Computed values

Task: estimate the PBEsol+D3(BJ) result for the (110) surface of Cu (film thickness 5.1 Å).
Answer: calculated band gap 0.00 eV
When bulk Cu (Fm-3m) is measured, the band gap is 0 eV (a metal, no gap).

Task: estimate the PBEsol result for a molybdenum-for-titanium substitution in C1 N2 Nb1 Ti2 (No. 71) (10% Mo substitution).
Answer: density of states within about 0.4 eV of the Fermi level 0.370 states/eV per atom

Task: estimate the PBEsol result for a mercury-for-magnesium substitution in intermetallic Mg2Al5 (No. 139) (substituted fraction x = 1/10).
Answer: density of states within about 0.4 eV of the Fermi level 0.377 states/eV per atom

Q: What does PBE give for a manganese-for-copper substitution in AgCuS (silver copper sulfide) (No. 62) (12.5% Mn substitution)?
A: The lattice constant a is 8.723 Å, the lattice constant b is 3.982 Å, the lattice constant c is 6.711 Å, the mean distance from the doped site to its 3 nearest neighbours is 2.330 Å and the change in volume per atom is 4.364 %.

Q: What does PBE give for a palladium-for-platinum substitution in intermetallic CoPt2Cu (No. 47) (25% Pd substitution)?
A: The density of states within about 0.4 eV of the Fermi level is 0.976 states/eV per atom, the spin polarisation near the Fermi level is -53.20 %, the net spin moment of the cell is 5.23 μB and the largest spin moment on one atom is 2.008 μB.

Task: estimate the CHGNet 0.3.0 (machine-learned potential) result for the (110) surface of L21 Co2ZrGa (film thickness 6.3 Å).
Answer: surface energy 1.19 J/m²

Task: estimate the PBE result for the (010) surface of NbWSi4 (niobium tungsten silicide) (No. 11) (film thickness 4.6 Å).
Answer: work function 4.39 eV

Q: What does WC give for PbSi3C2Ge2 (Cmm2)?
A: The calculated band gap is 0.00 eV.

Task: estimate the PBEsol result for the (001) surface of CoPdSi2 (cobalt palladium silicide) (No. 4) (film thickness 4.6 Å).
Answer: work function 4.79 eV

Task: estimate the PBEsol result for the (11-20) surface of Al1 Ga1 N1 P1 (No. 156) (film thickness 3.5 Å).
Answer: surface energy 0.43 J/m²

Q: What does EAM (force field) give for the (11-20) surface of intermetallic FePt (No. 166) (film thickness 5.4 Å)?
A: The surface energy is 2.82 J/m².

Q: What does PET-MAD-S 1.6 (machine-learned potential) give for Br substituting for Te in 1T-RhTe2 (P-3m1) (1 in 18) (remark: doubtful: it includes the strain energy of another functional's geometry)?
A: The substitution energy is -0.33 eV.